Simulation summary

At the DFT (r2SCAN) level, Ba5Re3O15(NO3) in P63cm, no. 185 shows an electric field gradient V_zz at Re of 42.4 ×10²¹ V/m², a Re quadrupolar asymmetry parameter η_Q of 0.09, a modulus of the rhenium nuclear quadrupole coupling e²Qq/h of 1987 MHz, a highest NQR transition frequency for Re of 595 MHz, an electric field gradient V_zz at N of 0.53 ×10²¹ V/m² and a N quadrupolar asymmetry parameter η_Q of 0.00.

At the DFT (r2SCAN) level, NaBeMnSe3 in Cmcm shows an electric field gradient V_zz at Na of 0.37 ×10²¹ V/m², a Na quadrupolar asymmetry parameter η_Q of 0.35, a modulus of the sodium nuclear quadrupole coupling e²Qq/h of 0.930 MHz, a highest NQR transition frequency for Na of 0.475 MHz, an electric field gradient V_zz at Be of 0.08 ×10²¹ V/m² and a Be quadrupolar asymmetry parameter η_Q of 0.70.